Computed values

crystal  symmetry  functional  remark  bulk modulus divided by modulus of rigidity  longitudinal wave velocity [km/s]  v_t [km/s]  mean acoustic wave velocity [km/s]  Debye temp. [K]  minimum lattice thermal conductivity [W/mK]
monoclinic O₁₂Re₂Tm₅  No. 12  r2SCAN meta-GGA  -  2.19  5.58  2.97  3.32  426  1.2
triclinic CaNaO₉P₃  No. 2  r2SCAN meta-GGA  -  1.95  5.93  3.27  3.65  469  1.3
rhombohedral Ca₂MgPt₃  No. 166  r2SCAN meta-GGA  metallic, and in good metals electrons carry most of the heat  2.38  4.10  2.13  2.38  265  0.65
SrYPt4Si4  P4mm  r2SCAN meta-GGA  metallic, and in good metals electrons carry most of the heat  3.17  4.49  2.12  2.38  272  0.71
orthorhombic Pd₅Zn  No. 65  r2SCAN meta-GGA  metallic, and in good metals electrons carry most of the heat  3.64  4.62  2.07  2.34  285  0.82
Co2Fe3Nb(PO4)6  R3  r²SCAN+U  -  2.49  7.74  3.96  4.43  573  1.6
rhombohedral MnO₆Sn₂Zn  No. 146  r²SCAN+U  -  3.04  6.02  2.88  3.24  424  1.3
orthorhombic AlAuGaZr  No. 47  r2SCAN meta-GGA  metallic, and in good metals electrons carry most of the heat  2.13  4.74  2.55  2.84  327  0.81
orthorhombic BaMnSe₄Sn  No. 43  r²SCAN+rVV10  -  2.14  3.27  1.75  1.96  187  0.39
tetragonal GeNi₅Ti  No. 123  r2SCAN meta-GGA  metallic, and in good metals electrons carry most of the heat  2.36  6.04  3.15  3.52  456  1.3
trigonal Y₂O₂(CN₂) (yttrium dioxymonocyanamide)  No. 164  r2SCAN meta-GGA  -  4.61  6.26  2.57  2.91  360  1.1
monoclinic K₂S₂O₇ (potassium disulfate)  No. 15  r2SCAN meta-GGA  -  2.12  4.11  2.21  2.47  299  0.78
tetragonal MnMoNi₆  No. 123  r2SCAN meta-GGA  metallic, and in good metals electrons carry most of the heat  2.04  6.23  3.39  3.78  500  1.4
rhombohedral SScSeZr  No. 160  r2SCAN meta-GGA  metallic, and in good metals electrons carry most of the heat  2.00  5.93  3.25  3.62  404  0.97
Ca11Mn2N10  Cm  r2SCAN meta-GGA  -  2.02  5.97  3.26  3.64  416  1.0
monoclinic Cu₄Sr₃Zn₂  No. 12  r2SCAN meta-GGA  metallic, and in good metals electrons carry most of the heat  2.66  3.48  1.74  1.96  207  0.49